Calculated properties

cesium selenide (Cs2Se) (space group Fdd2, orthorhombic), (010) face, film thickness 19.2 Å by DFT (PBEsol) -> γ_surf 0.1 J m-2